Calculated properties

According to r²SCAN+rVV10, Nb2Mn (I4/mcm, tetragonal) has an electronic DOS in a window of about ±0.2 eV centered on the Fermi energy of 1.030 states/eV per atom, a degree of spin polarisation around E_F of -8.02 % and a highest spin magnetic moment among all atomic sites of 2.219 μB.
According to DFT-r2SCAN, Fe3InSn2 (P6/mmm) (remark: not the ground state) has an electronic DOS in a window of about ±0.2 eV centered on the Fermi energy of 0.466 states/eV per atom, a degree of spin polarisation around E_F of -30.91 % and a highest spin magnetic moment among all atomic sites of 2.450 μB.
At the HSE12 level, Ni2As (Fm-3m, cubic) shows an electronic DOS in a window of about ±0.2 eV centered on the Fermi energy of 0.519 states/eV per atom, an average electron speed at the Fermi level of 7.399 10⁵ m/s, a C11 of 105.7 GPa, a C12 of 205.4 GPa and a C44 of 50.47 GPa.
According to optB86b-vdW, Si3Te4 (R-3m) (remark: doubtful) has an electronic DOS in a window of about ±0.2 eV centered on the Fermi energy of 0.492 states/eV per atom.
At the DFT-PBEsol level, Cu3Ga2 (C2/m, monoclinic) shows an electronic DOS in a window of about ±0.2 eV centered on the Fermi energy of 0.270 states/eV per atom, a Voigt–Reuss–Hill shear modulus of 40.84 GPa, a Young's modulus E in the Hill approximation of 110.9 GPa, an orientationally averaged unscreened plasma frequency of 8.296 eV, a ρ_0λ averaged over transport directions of 8.204 10⁻¹⁶ Ω m² and a Poisson's ratio (Voigt–Reuss–Hill average) of 0.357.
At the HSE06+D3(BJ) level, CrIrSe (Cmcm, orthorhombic) (lattice parameters set to CrIrTe values) shows an electronic DOS in a window of about ±0.2 eV centered on the Fermi energy of 0.222 states/eV per atom.
At the HISS level, TiV2RuN2 (Imm2) shows an electronic DOS in a window of about ±0.2 eV centered on the Fermi energy of 0.297 states/eV per atom.
According to AM05, MoPd3 (Pmmn, orthorhombic) has an electronic DOS in a window of about ±0.2 eV centered on the Fermi energy of 0.745 states/eV per atom.
At the DFT-r2SCAN level, ZnYScAl (F-43m, cubic) shows an electronic DOS in a window of about ±0.2 eV centered on the Fermi energy of 0.555 states/eV per atom, an average electron speed at the Fermi level of 3.940 10⁵ m/s, an orientationally averaged unscreened plasma frequency of 3.426 eV and a ρ_0λ averaged over transport directions of 18.09 10⁻¹⁶ Ω m².
At the vdW-DF2 level, La2PtCuZn4 (Amm2, orthorhombic) shows an electronic DOS in a window of about ±0.2 eV centered on the Fermi energy of 0.601 states/eV per atom.
According to DFT-HSE06, Nb4W (I4/m, tetragonal) has an electronic DOS in a window of about ±0.2 eV centered on the Fermi energy of 0.949 states/eV per atom.
At the DFT-PBEsol level, Ti2Nb3CN4 (P-6m2) shows an electronic DOS in a window of about ±0.2 eV centered on the Fermi energy of 0.536 states/eV per atom, a Voigt–Reuss–Hill shear modulus of 114.8 GPa, a Young's modulus E in the Hill approximation of 305.2 GPa, a C11 of 545.1 GPa, a C12 of 184.7 GPa and a C13 of 117.0 GPa.
At the DFT-HSE06 level, WMoRu5Rh (Amm2, orthorhombic) shows an electronic DOS in a window of about ±0.2 eV centered on the Fermi energy of 0.561 states/eV per atom.
According to DFT-r2SCAN, LuY4 (I4/m, tetragonal) has an electronic DOS in a window of about ±0.2 eV centered on the Fermi energy of 1.657 states/eV per atom, an orientationally averaged unscreened plasma frequency of 3.728 eV, a ħω_p,ab of 3.610 eV, a Drude plasma energy ħω_p along the c axis of 3.954 eV, a ρ_0λ averaged over transport directions of 11.90 10⁻¹⁶ Ω m² and a resistivity–mean free path product in the basal plane of 12.80 10⁻¹⁶ Ω m².
According to WC, Ta3MoSnP3 (Amm2, orthorhombic) has an electronic DOS in a window of about ±0.2 eV centered on the Fermi energy of 0.458 states/eV per atom.
At the DFT-r2SCAN level, Y2CuAu (Fm-3m, cubic) shows an electronic DOS in a window of about ±0.2 eV centered on the Fermi energy of 0.525 states/eV per atom and an average electron speed at the Fermi level of 4.948 10⁵ m/s.